| Compound | Symmetry | Case | Method | Result |
|---|---|---|---|---|
| CdHgMgTe3 | Cm | (010)-oriented surface, film 9.2 angstroms in thickness | r²SCAN+rVV10 | conduction band minimum below the vacuum level 3.8 eV |
| AsCaP2 | P-1 | - | DFT (LDA) | calculated occupied-unoccupied gap 0.098 eV |